Simulation summary

As1 Na1 Zn1 (P4/nmm)
functional: PET-OMat-S (machine-learned potential)
formation energy per atom: -0.41 eV per atom

Ba4 S2 Se1 Te1 (Pmmm)
functional: DFT (r2SCAN)
static dielectric constant: 16.2

Al1 In4 P4 Sb1 (Imm2)
functional: BEEF-vdW
remark: doubtful
directional harmonic mean hole mass ⟨1/m_h*⟩⁻¹: 0.127 m0

Ba1 Ga1 Rh1 (P4/nmm), at the lattice parameters of SrRhGa
functional: LDA+U
electronic DOS in a window of about ±0.2 eV centered on the Fermi energy: 0.486 states/eV per atom

Au1 Ca4 Cu1 (I422), biaxially strained by +2% in the (001) plane
functional: SevenNet-0 (machine-learned potential)
strain energy E_s: 4.329 meV atom⁻¹
average in-plane normal stress (+ tensile, − compressive): 1.155 GPa

Al1 Ga3 N2 P2 (Pm)
functional: MACE-MPA-0 (machine-learned potential)
volume per atom: 15.7 Å^3/atom

Cs1 Lu1 O2 (P6_3/mmc)
functional: DFT (r2SCAN)
formation energy per atom: -2.87 eV per atom

Ge1 Mn3 (I4/mmm), biaxially strained by +1% in the (100) plane
functional: DFT (r2SCAN)
remark: not the ground state; without LO-TO splitting
maximum zone-center phonon frequency (no LO-TO splitting): 268 cm-1

Bi1 Sb1 Sc2 (P6_3/mmc), at p = 1.5 GPa
functional: SevenNet-0 (machine-learned potential)
volume per atom: 26.0 Å^3/atom

Ba2 Ir1 O6 Zn1 (Fm-3m), biaxially strained by -2% in the (001) plane
functional: DFT (PBEsol)
remark: not the ground state
spin polarisation near the Fermi level: 28.14 %
maximum atom-resolved spin moment: 1.064 Bohr magnetons
strain energy E_s: 6.436 meV atom⁻¹
average in-plane normal stress (+ tensile, − compressive): -4.217 GPa

Au1 Br1 Rb2 (R-3m)
functional: DFT (PBEsol)
static dielectric constant: 5.9

In2SbSe (P4/mmm)
functional: DFT (LDA)
formation energy per atom: -0.27 eV per atom